First-principles data

NaSe2Y (C2/m) by DFT (r2SCAN) -> formation energy -1.95 eV atom⁻¹
Fe4O13V3 (Cm) by r2SCAN+U -> formation energy -1.92 eV atom⁻¹
C2Cl4N4 (P-1) by r2SCAN+D4 -> formation energy 0.25 eV atom⁻¹
BiLaO2Te (Cmcm) by HSE06+D3 -> formation energy -2.09 eV atom⁻¹
Co2O2(SO4)·3H2O (P1), no spin by r2SCAN+rVV10 -> formation energy -1.21 eV atom⁻¹
AlAs2BeCs (I-4m2) by r2SCAN+rVV10 -> formation energy -0.63 eV atom⁻¹
Lu2Rh3Ge5 (C2/c) by DFT (r2SCAN) -> formation energy -0.74 eV atom⁻¹
ClHO3Si2 (R3) by r2SCAN+rVV10 -> formation energy -2.19 eV atom⁻¹
Zn2SnS4 (Imma) by r2SCAN+rVV10 -> formation energy -0.70 eV atom⁻¹
BO3Sb (Pc) by rev-vdW-DF2 -> formation energy -1.89 eV atom⁻¹
Ni(OH)3 (P1) by r2SCAN+U+rVV10 -> formation energy -1.03 eV atom⁻¹ [expt.: Ni(OH)3 (phase not stated): formation enthalpy -678.8 kJ/mol (298 K)]
NaNi3O6 (P-31m) by DFT (r2SCAN) -> formation energy -1.15 eV atom⁻¹
H3KSr (P4/nmm) by DFT (PBE) -> formation energy -0.35 eV atom⁻¹
Br2FTi (Immm) by r2SCAN+U+rVV10 -> formation energy -2.22 eV atom⁻¹
TiVO4 (P212121) by hybrid DFT (HSE06) -> formation energy -2.74 eV atom⁻¹
Al3O6Rh (R-3) by DFT (r2SCAN) -> formation energy -2.66 eV atom⁻¹